Simulation summary

- MgZnGeO$_4$ (Cmc2$_1$, no. 36): PBEsol m$_e$* 0.26 m_e
- Ga$_4$Te$_2$SeS (R3m, no. 160): LDA m$_e$* 0.10 m_e
- Pb$_4$ZnS$_4$Te (Imm2, no. 44): HSE06 m$_e$* 0.82 m_e
- Ga2S2BrI (Pmm2): r²SCAN+D3(BJ) (remark: doubtful) m$_e$* 0.45 m_e
- Sb2Te5 (Fdd2): PBEsol m$_e$* 0.62 m_e
- strontium lead sulfide SrPb$_2$S$_3$ (P-3m1, no. 164): PBEsol m$_e$* 0.22 m_e
- Cs$_2$TeBr$_4$I$_2$ (I4/mmm, no. 139): HISS m$_e$* 0.38 m_e
- Ba2GaNbO6 (Fm-3m): AK13 (remark: doubtful) m$_e$* 2.14 m_e
- LiAgSO$_4$ (I-4, no. 82): LDA m$_e$* 0.63 m_e
- actinium lanthanum thallium selenide AcLaTl$_2$Se$_4$ (P2/m, no. 10): HSE12s (remark: doubtful) m$_e$* 0.77 m_e
- RbBeP (P-6m2): HSE06 m$_e$* 0.32 m_e
- ZnSnBr6 (R-3): LDA m$_e$* 0.23 m_e
- cesium strontium gallium chloride CsSrGaCl$_6$ (P312, no. 149): r2SCAN m$_e$* 0.93 m_e
- Sr$_4$TeSe$_3$ (R-3m, no. 166): optPBE-vdW m$_e$* 0.39 m_e
- Cd2PbS2Te (P3m1): HSE06 m$_e$* 0.30 m_e
- Cs$_4$Au$_2$HCl (P2/m, no. 10): LMBJ (remark: doubtful) m$_e$* 0.72 m_e